When a neutral vacancy on the Al sublattice (next to 4 As) in Al$_{2}$AsSb [P$\bar{4}$m2] (32-atom cell, from the pure elements) is calculated with PET-OMat-S (machine-learned potential), the defect formation energy is 3.57 eV.

When a neutral vacancy on the S sublattice (next to 3 Cd and 1 Zn) in CdZnS$_{2}$ [P3m1] (36-atom cell, from the pure elements) is calculated with SevenNet-l3i5 (machine-learned potential), the defect formation energy is 2.12 eV.

We ran rev-vdW-DF2 on P on the Te site (next to 3 Sc) in ScGeSbTe$_{4}$ [R3m] (1 in 16) and found that its density of states within about 0.4 eV of the Fermi level is 0.128 states/eV per atom.

When the (11$\bar{2}$0) surface plane of SnCd$_{2}$Se$_{2}$Te [P$\bar{3}$m1] (6.3 Å film) is calculated with MACE-MPA-0 (machine-learned potential), the surface energy is 0.34 J/m2.

We ran HSE on Ti substituting for Nb in Ba3MgNb2O9 [P-3m1] (25% Ti) and found that its computed gap between filled and empty levels is 0.000 eV.

We ran LAK on a neutral Li interstitial in 2H-tungsten diselenide [P6$_{3}$/mmc] (24-atom cell, Se-rich) (remark: doubtful: it includes the strain energy of another functional's geometry) and found that its defect formation energy is 0.31 eV.

When the (100) surface plane of orthorhombic platinum silicide (11.2 Å film) is calculated with GGA-PBEsol, the work function is 5.05 eV. Experimentally, PtSi (Pnma) has a work function of 4.97 eV.

When the (010) surface plane of In$_{2}$Ga$_{2}$AlAs$_{5}$ [Cm] (4.1 Å film) is calculated with SevenNet-l3i5 (machine-learned potential), the surface energy is 0.43 J/m2.

When a neutral vacancy on the Sb sublattice (site 2 of 2) in GeSb$_{2}$Se$_{4}$ [R3m] (28-atom cell, from the pure elements) is calculated with rev-vdW-DF2, the defect formation energy is 1.06 eV.

We ran GGA-PBEsol on Sc on the Zr site (site 6 of 6) in Zr$_{6}$Co$_{4}$GeSi$_{5}$ [Cm] (8.33% Sc) and found that its lattice constant a is 9.909 Å, its lattice constant b is 3.832 Å, its lattice constant c is 12.90 Å, its mean distance from the doped site to its 15 nearest neighbours is 3.054 Å and its change in volume per atom is 0.001 %.

When La on the Ti site in 1T-titanium diselenide [P$\bar{3}$m1] (1 in 9) is calculated with r2SCAN+D3(BJ), the substitution energy is 0.16 eV.

When the (11$\bar{2}$0) surface plane of Ga$_{4}$P$_{2}$AsSb [R3m] (4.0 Å film) is calculated with GGA-PBEsol, the mean distance to the nearest neighbour is 2.362 Å, the distance between the film's outermost nuclei is 3.054 Å and the shortest distance between two atoms is 2.285 Å.

We ran GGA-PBE on PtNiCu$_{6}$ [P4/mmm] (remark: doubtful) and found that its density of states within about 0.4 eV of the Fermi level is 0.520 states/eV per atom.

We ran GGA-PBE on Sr$_{2}$PbSnO$_{6}$ [C2/m] and found that its mean distance from Sr to its 5 nearest neighbours is 2.581 Å.

When a sheet of BiSbTe3 [R3m] (2 layers) is calculated with r²SCAN (remark: doubtful), the electron affinity is 4.23 eV.

When a neutral vacancy on the Sc sublattice in rock-salt scandium antimonide (32-atom cell, Sb-rich) is calculated with MACE-MPA-0 (machine-learned potential), the defect formation energy is 1.46 eV.

We ran DFT-LDA on the (100) surface plane of α-bismuth(III) oxide (10.8 Å film) and found that its computed band gap is 2.36 eV. In experiments on bulk Bi2O3 (α, monoclinic, P21/c), the band gap is 2.85 eV.

We ran r²SCAN on Mg on the Ga site (next to 3 As and 1 P) in In$_{6}$Ga$_{2}$PAs$_{7}$ [Pm] (1 in 4) and found that its substitution energy is 0.19 eV.

We ran GGA-PBE on the (001) surface of Li3Mg2 [C2/m] (8.9 Å film) and found that its work function is 3.13 eV.

We ran GGA-PBEsol on the (100) surface plane of Cd$_{2}$HgSSe$_{2}$ [Imm2] (4.3 Å film) and found that its mean distance to the nearest neighbour is 2.514 Å, its distance between the film's outermost nuclei is 3.200 Å and its shortest distance between two atoms is 2.442 Å.

We ran PBE+D3 on a neutral vacancy on the Ga sublattice (site 3 of 3) in InGa$_{3}$P$_{4}$ [R3m] (32-atom cell, from the pure elements) (remark: doubtful: it includes the strain energy of another functional's geometry) and found that its defect formation energy is 4.19 eV.

When Zn$_{5}$S$_{2}$SeTe$_{2}$ [Imm2] is calculated with GGA-PBE, the energy of formation is -0.61 eV/atom.

When LaYO$_{2}$H$_{2}$ [P4/nmm] is calculated with MACE-MPA-0 (machine-learned potential), the energy of formation is -2.36 eV/atom.

We ran PET-MAD-S 1.6 (machine-learned potential) on the (100) surface of Ga4AlSb5 [Imm2] (8.7 Å film) and found that its surface energy is 0.59 J/m2.